dissociation of adsorbed CH$_2$CHC into adsorbed CHCHC and H on the Al/Sc-terminated Al$_3$Sc(111) surface / optB88-vdW//rev-vdW-DF2 (remark: not checked against measurements) / reaction energy with each species adsorbed separately -0.22 eV
clean (0001) facet of Ru, RuO4 adsorbed on a full inhibitor layer of acetylacetone (enol) (bound by Hacac → C5H7O2* + ½ H2; 2.5 per nm²), less one molecule per cell,, supercell area of 1.57 nm² / transition-state theory on rev-vdW-DF2//r²SCAN+rVV10 (remark: not checked against measurements; with estimated vibrations) / Arrhenius activation energy for molecular desorption (250 °C) 3.89 eV / common logarithm of k$_{des}$ in s⁻¹ for the molecularly adsorbed species leaving intact at 150 °C -28.6 / common logarithm of k$_{des}$ in s⁻¹ for the molecularly adsorbed species leaving intact at 250 °C -19.7 / common logarithm of k$_{des}$ in s⁻¹ for the molecularly adsorbed species leaving intact at 350 °C -13.7
gas-phase dissociation TiCl3(NEtMe) → TiCl3 + NEtMe / B2GP-PLYP-D3(BJ)//ωB97X-D3(BJ) (remark: not checked against measurements) / bond dissociation energy (BDE) at 0 K 3.41 eV
the gas-phase dissociative ionization e⁻ + InMe(OSiH3) → InMe⁺ + SiH3O + 2 e⁻ / CCSD(T)//ωB97X-D3(BJ) (remark: not checked against measurements) / thermodynamic threshold (T = 0 K) 10.21 eV
Sr-doped m-ZrO$_2$ (P21/c), 3.12 cat% Sr, with 1.56% compensating O vacancies, film constrained in plane to the (001) net of the polar phase, biaxially strained by -3%, own lowest-energy orientation, alloy modeled by one Zr$_{31}$SrO$_{63}$ SQS / DFT-PBEsol (remark: not checked against measurements) / calculated band gap E$_g$ (counting any defect levels) 3.7 eV
wurtzite GaN with B on 25% of the cation sites, stress-free, one quasi-random Ga36B12N48 cell, single domain / DFT-PBEsol (remark: the same calculation in r2SCAN+rVV10 missed its lab check) / d$_{33}$ 0.6 pm/V / d$_{31}$ -0.9 pm/V / d$_{15}$ -1.9 pm/V / piezoelectric strain coefficient d33,f of a laterally clamped film, along c 0.18 pm/V
sinoite (disilicon dinitride oxide), pair made of a H interstitial defect and an Al-for-Si substitution, defect charge -1, electron spin 1/2, point symmetry ~C1 / DFT-HSE06 (remark: this charge is never the stable one) / total aluminum spin population 0.00 electrons / total hydrogen spin population 0.85 electrons / total nitrogen spin population 0.10 electrons / total oxygen spin population 0.05 electrons / total silicon spin population 0.00 electrons
H-transfer step from adsorbed CH$_3$CH(CH)OH to the Co(0001) surface, CH$_3$CH(CH)OH* → CH$_3$CH(C)OH* + H* / RPBE//rev-vdW-DF2 / reaction barrier measured from the adsorbed reactant 0.19 eV
Ir-substituted C54-TiSi$_2$(111) (Si-terminated, one Si → Ir, site depth 0.6 Å), Ir relaxes to an off-site position, axes chosen so that a < b < c / rev-vdW-DF2 (remark: the clean surface is partly reconstructed; metastable, as a structure with a displaced host atom lies lower) / Ir z-coordinate relative to the top atoms of the clean slab (positive towards vacuum) -1.67 Å / displacement Δr of Ir from its nominal lattice site 1.07 Å / distance between Ir and the closest Si atom 2.29 Å / distance between Ir and the closest Ti atom 2.57 Å / Bader charge on Ir -2.14 e / maximal displacement magnitude among host atoms 0.36 Å
underdense amorphous InGaZnO$_4$ of density 5.53 g/cm³, O atom (neighbours Ga at 1.88 Å (which has 4 O), Zn at 2.02 Å (4 O), Zn at 2.18 Å (6 O), In at 2.23 Å (5 O); 3.04 Å from the defect) at an O vacancy (charge +1; the missing O was bonded to 2 In and 1 Ga; nearest metals In at 2.0 Å, Ga at 2.0 Å, In at 2.7 Å, Ga at 2.9 Å and Zn at 3.3 Å) / DFT-r2SCAN (remark: a learned potential made the glass; this form is never the stable one in HSE06) / local s spin magnetization inside the PAW sphere 0.004 electrons / p-orbital spin population in the atom's PAW sphere 0.085 electrons
H-transfer step from adsorbed SiH(CH$_3$)$_3$ to the Cu(111) surface, SiH(CH$_3$)$_3$* → Si(CH$_3$)$_3$* + H* / rev-vdW-DF2 (remark: not checked against measurements) / reaction energy with each species adsorbed separately -0.15 eV
lanthanum disilicide (LaSi$_2$) [#141], C interstitial defect / r²SCAN + defect scattering theory (remark: not checked against measurements) / Δρ$_0$,avg/c in the dilute limit 24.0 μΩ cm per at.% / Δρ$_0$,a/c in the dilute limit 23.9 μΩ cm per at.% / specific residual resistivity along the c axis (dilute limit) 24.0 μΩ cm per at.%
Al(CH$_3$CH(CH$_2$)CH$_3$)2Br adsorbate on the aluminum-terminated (110) face of gamma-TiAl / RPBE//rev-vdW-DF2 (remark: the same calculation in rev-vdW-DF2 missed its lab check; some starts fell apart, so it may be short-lived) / binding energy to the surface (negative if bound) -0.11 eV / formation energy taking Al(s), HBr(g), CH$_4$(g) and H$_2$(g) as the reference states 5.14 eV
Si-doped InGaZnO$_4$ (R3m, 11.1% of In sites substituted, 1.4×10²¹ cm⁻³), crystalline, separate Ga and Zn layers, periodic dopants (q = 0), undoped r2SCAN cell, w/o SOC / TASK on r²SCAN geometries (remark: not checked against measurements) / free-electron-to-donor ratio n/N$_D$ 1
Rh(CH$_2$CHCH$_2$)$_3$ + O → Rh(CH$_2$CHCH$_2$)$_2$(CH$_2$CHCH) + OH reaction with all species adsorbed on Rh(111) / harmonic transition-state theory on r²SCAN+rVV10//rev-vdW-DF2 (remark: the same calculation in rev-vdW-DF2 missed its lab check on barriers; a lower path, on which other bonds change too, may exist; the slab's lower magnetic state isn't used) / log₁₀(k$_1$/s⁻¹), forward step, per site with θ = 1 for each adsorbed reactant, T = 200 °C 6.0 / log₁₀(k$_1$/s⁻¹), forward step, per site with θ = 1 for each adsorbed reactant, T = 300 °C 7.2 / log₁₀(k$_1$/s⁻¹), forward step, per site with θ = 1 for each adsorbed reactant, T = 400 °C 8.1 / lg(k$_{rev}$/s⁻¹) at 300 °C, site-normalised, unit coverages -13.4
HfCl$_2$(OAc)⁺ + Cl + 2e⁻ channel in electron ionization of gaseous HfCl$_3$(OAc) / ωB97M-V//ωB97X-D3(BJ) (remark: not checked against measurements) / thermodynamic threshold (T = 0 K) 11.53 eV
CH$_3$C* → CH$_3$* + C* on N/Ti-terminated TiN(100) / rev-vdW-DF2 (remark: this method missed its lab check) / reaction barrier measured from the adsorbed reactant 1.63 eV
GaN (wurtzite), Gd content 8.33% of cation sites, film orientation (0001), -2% biaxial strain, single quasi-random Ga$_{44}$Gd$_4$N$_{48}$ supercell, lowest unconstrained path located for switching 48 formula units / r²SCAN+rVV10 (remark: not checked against measurements) / energy barrier for polarization reversal 106.3 meV per formula unit
gas-phase reaction GaCl2(NSi2H6) → GaCl2 + NSi2H6, NSi2H6: disilylamido / ωB97M(2)//PBE0-D3(BJ) (remark: not checked against measurements) / reaction enthalpy for bond cleavage at 298 K 394.4 kJ/mol
a-SiO$_2$ surface at a coverage of 4.1 OH/nm², band of the C-H stretch of CH2 bonded to C and N (the lower in wavenumber of 2 such; one mode per cell) at the reacting site before the step O-H* + O-Hf(NEtMe)3* → (O)2Hf(NEtMe)2* + HNEtMe (earlier: Hf(NEtMe)4 binds at O-H and loses NEtMe as HNEtMe), simulation cell of 1.5 nm² / r²SCAN+rVV10 (remark: one small patch, and a learned potential made the glass) / average bond length for the stretching mode 1.103 Å / Cartesian harmonic force constant k coupling the two atoms along their bond 27.0 eV/Å²
anatase TiO$_2$ with 1 Ti replaced by Sn in a supercell of 8 formula units, (101) film at -2% biaxial strain, space group Cm, the ideal anatase cell's axes, single domain at 0 K and fixed strain / r²SCAN+rVV10 with PBEsol's Born charges and ε∞ (remark: this method missed its lab check) / smallest principal value of the zero-frequency dielectric tensor 21.2 / middle principal value of the diagonalised static permittivity tensor 37.6 / largest eigenvalue of the static dielectric tensor 59.4
the aqueous cleavage of the Si-O bond of Si(OSiH3)(OH)2-OSiH3 (a cluster model of SiO2) by HCl, 3 further explicit waters, etchant at 1 mol/L, its parts already together, associative path / ωB97M-V/SMD//B3LYP-D4 (remark: this method missed its lab check; the change with temperature is unreliable) / activation free energy at 80 °C (largest rise from the reactants or any earlier minimum) 95.2 kJ/mol / log10 k (Eyring, per bond, k in s⁻¹, 80 °C, 1 M preassociated etchant) -1.2
dissociation of adsorbed HCHO into adsorbed CH$_2$ and O on the Al/Ni-terminated NiAl(110) surface / optB88-vdW//rev-vdW-DF2 (remark: the same calculation in rev-vdW-DF2 missed its lab check) / reaction barrier measured from the adsorbed reactant 0.65 eV / transition-state energy referenced to the vapor-phase reactant -0.61 eV
N on O's site in amorphous In-Ga-Zn oxide (In:Ga:Zn = 5:1:3), at an O site originally bonded to Zn at 1.91 Å, Zn at 1.98 Å, In at 2.16 Å, In at 2.23 Å / DD-PBE0 (remark: a learned potential made the glass; not checked against measurements, and a related check on crystals missed; one site in one model) / ΔE for filling V_O with ½N$_2$ (q = 0 → -1, E$_F$ = E$_{CBM}$, negative if favorable) -0.33 eV / ΔE for filling V_O with ½N$_2$ (q = +2 → -1, E$_F$ = E$_{CBM}$, negative if favorable) -0.31 eV